Simulation summary

adsorbed CHCCHCCH on Mo(321) / RPBE//rev-vdW-DF2 (remark: the same calculation in rev-vdW-DF2 missed its lab check) / formation energy w.r.t. CH4(g) + H2(g) 5.52 eV
chain-C6 adsorbed on Si-terminated NbSi2(10-12), chain-C6: a chain of bare carbon atoms / RPBE//rev-vdW-DF2 (remark: the same calculation in rev-vdW-DF2 missed its lab check) / formation energy w.r.t. CH4(g) + H2(g) 10.80 eV
F interstitial in amorphous In-Ga-Zn-O (In:Ga:Zn = 2:1:1), at a site where it rests at charge -1 as a fluoride ion, with F bonded to In at 2.21 Å, In at 2.25 Å, Fermi level at the conduction band minimum, against ½F2 / r2SCAN meta-GGA (remark: a learned potential made the glass; not checked against measurements; one site in one model; includes a lasting rearrangement of the glass) / defect formation energy E^f[X^q] for q = -1 -3.12 eV
H interstitial near the amorphous Al2O3/amorphous InGaZnO4 interface, 2.1 Å into the amorphous InGaZnO4 from interface 1, bonded to 1 O at charge +1, bonded to 1 Zn at charge -1, Fermi level at the VBM of amorphous InGaZnO4, against H2 molecules / HISS (remark: one site in one model; not checked against measurements) / E^f (q = +1) -4.24 eV / E^f (q = 0) 2.41 eV / E^f (q = -1) 4.68 eV
Ti(CH3CH(CH3)O)4(NH) adsorbed on N/Ti-terminated TiN(100) / rev-vdW-DF2 (remark: this method missed its lab check) / formation energy with Ti(s), CH4(g), H2O(g), NH3(g) and H2(g) as reference species 0.33 eV
amorphous gallium zinc oxide (1:5 Ga:Zn) with one O replaced by N, at an O site originally bonded to Ga at 1.82 Å, Ga at 1.84 Å, Zn at 1.98 Å, Fermi level at the conduction band minimum, against ½N2 and ½O2 / HSE06 (relaxed in HSE06) (remark: a learned potential made the glass; not checked against measurements, and a related check on crystals missed; one site in one model) / defect formation energy E^f[X^q] for q = +1 7.08 eV / defect formation energy E^f[X^q] for q = 0 4.73 eV / defect formation energy E^f[X^q] for q = -1 3.46 eV
SiClOH/MoSi2(10-11) (hexagonal phase, Si termination) / rev-vdW-DF2 (remark: this method missed its lab check) / ΔEf [H2O(g)/SiH4(g)/HCl(g)/H2(g) reference] -2.69 eV
Ti-precovered (17.6 atoms/nm²), Si-terminated C54-TiSi2(111) with adsorbed SiH3SiH2, 1.36 nm² cell / rev-vdW-DF2 (remark: this method missed its lab check on clean surfaces; an adsorbate has partly split) / formation energy w.r.t. SiH4(g) + H2(g) -2.88 eV / change in adsorption energy relative to the clean surface (positive = weaker binding) -2.35 eV
near-interface V_N in a SiO2/Si3N4 stack, 3.1 Å into the amorphous Si3N4 from interface 1, at a site bonded to 3 Si, Fermi level at the VBM of amorphous Si3N4, against N2 molecules / HISS (remark: one site in one model; not converged with the cell's size; not checked against measurements) / E^f (q = -3) 15.47 eV / E^f (q = -4) 20.11 eV
Al(N(CH3)2)(iPr-amd) adsorbed on Al/Co-terminated CoAl(110), iPr-amd: N,N'-diisopropylacetamidinate / rev-vdW-DF2 (remark: this method missed its lab check) / formation energy relative to Al(s), CH4(g), NH3(g) and H2(g) 4.76 eV
F on O's site in amorphous InGaZnO4 of low density (4.75 g/cm³), at an O site originally bonded to Ga at 1.86 Å, Ga at 1.89 Å, In at 2.23 Å, Fermi level at the conduction band minimum, against ½F2 and ½O2 / HSE06 (relaxed in HSE06) (remark: a learned potential made the glass; not checked against measurements; one site in one model) / defect formation energy E^f[X^q] for q = +1 -0.60 eV / defect formation energy E^f[X^q] for q = -1 0.13 eV
atomic Ni adsorbed on Al/Ni-terminated NiAl(110) precovered with 6.4 Al(CH3) per nm², 0.94 nm² cell / RPBE//rev-vdW-DF2 (remark: the same calculation in rev-vdW-DF2 missed its lab check on clean surfaces) / E_f vs. bulk Ni -0.45 eV / change in adsorption energy relative to the clean surface (positive = weaker binding) -1.32 eV
SiHOC(CH3)(CHC(CH3)(O)) adsorbed on Si-terminated NiSi2(111) / optB88-vdW//rev-vdW-DF2 (remark: the same calculation in rev-vdW-DF2 missed its lab check) / ΔEf [CH4(g)/H2O(g)/SiH4(g)/H2(g) reference] 3.03 eV
adsorbed CCO on Rh(111) / r²SCAN+rVV10//rev-vdW-DF2 (remark: the same calculation in rev-vdW-DF2 missed its lab check; the slab's lower magnetic state isn't used) / formation energy referenced to gas-phase CH4, H2O and H2 3.14 eV
atomic C adsorbed on N-terminated ε-TaN(10-11) / rev-vdW-DF2 (remark: this method missed its lab check) / formation energy w.r.t. CH4(g) + H2(g) 1.76 eV
single hydrogen atom at an oxygen vacancy site in amorphous In-Ga-Zn oxide, cation ratio In:Ga:Zn = 1:3:6, mean over sites, Fermi level at the conduction band minimum, against ½O2 and ½H2 / HSE06 (relaxed in HSE06) (remark: a learned potential made the glass; not checked against measurements) / defect formation energy E^f[X^q] for q = +1 3.41 eV